Computed values

a Si dangling bond (backed by two O and one Si) with added F near the interface of SiO2 on Si(111), 1.4 Å into the amorphous SiO2 from interface 1 / HISS (remark: one site in one model; the site was built around H, so may be tight; a lower structure may be missing; not checked against measurements) / energy of the passivation reaction with respect to free F2 molecules, for a Fermi level at the center of the Si bandgap (negative values exothermic): -6.00 eV / energy of the passivation reaction consuming HF and liberating 1/2 H2, for a Fermi level in the middle of the Si gap (negative values exothermic): -2.96 eV
V_O–F complex near the a-Al2O3/a-InGaZnO4 interface, 1.6 Å into the amorphous InGaZnO4 from interface 2 / HISS (remark: one site in one model; includes a wider rearrangement of the stack; a lower structure may be missing; not checked against measurements) / reaction energy for defect passivation using F2 molecules as source or sink of atoms, Fermi level at the middle of the amorphous InGaZnO4 band gap (exothermic negative): -3.03 eV / passivation reaction energy with HF as source and 1/2 H2 as by-product, EF at mid-gap of amorphous InGaZnO4 (negative if exothermic): 0.01 eV
V_O–2F complex near the a-SiO2/a-InGaZnO4 interface in model 2, 2.3 Å into the amorphous InGaZnO4 from interface 1 / HISS (remark: one site in one model; the defect moves or rebonds away from this site; an unsure charge correction; a lower structure may be missing; not checked against measurements) / reaction energy for defect passivation using F2 molecules as source or sink of atoms, Fermi level at the middle of the amorphous InGaZnO4 band gap (exothermic negative): -4.49 eV / reaction energy of defect + 2 HF → passivated defect + H2 (negative if exothermic), Fermi level at mid-gap of amorphous InGaZnO4: 1.59 eV
extra F atom at the dangling bond of a Si atom bound to three C atoms in the vicinity of the SiO2/4H-SiC(1-100) interface, 0.3 Å into the 4H-SiC from interface 1 / HISS (remark: one site in one model; the site was built around H, so may be tight; a lower structure may be missing; not checked against measurements) / passivation energy E_pass vs. F2 molecules at EF = Ev + Eg/2 of 4H-SiC (exothermic if negative): -5.83 eV / passivation reaction energy (negative if exothermic) from HF, releasing 1/2 H2 (Fermi level at mid-gap of 4H-SiC): -2.79 eV
Ga dangling bond (backed by two As and one O) with added F near the interface of Al2O3 on cation-terminated In0.5Ga0.5As(001), 0.4 Å into the In0.5Ga0.5As from interface 1, the upper cation-terminated (001) face of In0.5Ga0.5As against Al2O3 / r²SCAN (remark: one site in one model; the site was built around H, so may be tight; a lower structure may be missing; not checked against measurements) / passivation energy referenced to molecular F2 (negative = exothermic, EF at mid-gap of In0.5Ga0.5As): -4.09 eV / passivation reaction energy (negative if exothermic) from HF, releasing 1/2 H2 (Fermi level at mid-gap of In0.5Ga0.5As): -1.28 eV
oxygen vacancy with 2 incorporated fluorine atoms near the interface of amorphous Al2O3 on amorphous InGaZn4O7, 1.9 Å into the amorphous Al2O3 from interface 1 / HSE (remark: one site in one model; a lower structure may be missing; not checked against measurements) / reaction energy for defect passivation using F2 molecules as source or sink of atoms, Fermi level at the middle of the amorphous InGaZn4O7 band gap (exothermic negative): -4.95 eV / reaction energy of defect + 2 HF → passivated defect + H2 (negative if exothermic), Fermi level at mid-gap of amorphous InGaZn4O7: 0.86 eV
V_O–F complex near the a-HfO2/a-InGaZnO4 interface, 1.9 Å into the amorphous HfO2 from interface 1 / HISS (remark: one site in one model; includes a wider rearrangement of the stack; a lower structure may be missing; not checked against measurements) / reaction energy for defect passivation using F2 molecules as source or sink of atoms, Fermi level at the middle of the amorphous InGaZnO4 band gap (exothermic negative): -2.08 eV / passivation reaction energy with HF as source and 1/2 H2 as by-product, EF at mid-gap of amorphous InGaZnO4 (negative if exothermic): 0.96 eV
an N dangling bond (backed by two Si) with added F near the interface of Si4O5N2 on Si(001), 4.5 Å into the amorphous Si4O5N2 from interface 2 / HSE (remark: one site in one model; the site was built around H, so may be tight; a lower structure may be missing; not checked against measurements) / energy of the passivation reaction with respect to free F2 molecules, for a Fermi level at the center of the Si bandgap (negative values exothermic): -1.16 eV / energy of the passivation reaction consuming HF and liberating 1/2 H2, for a Fermi level in the middle of the Si gap (negative values exothermic): 1.75 eV